[rev-vdW-DF2] Cl absorbed interstitially just under the (100) surface of W, 1.2 chlorine atoms per nm², in the most stable of the sites lying 2.15 to 4.3 Å under the surface: vibrational wavenumber of Cl in the frozen host (lowest of its three modes) = 164 cm⁻¹, vibrational wavenumber of Cl in the frozen host (intermediate mode of three) = 498 cm⁻¹, highest of the three vibrational frequencies of Cl (host atoms fixed) = 516 cm⁻¹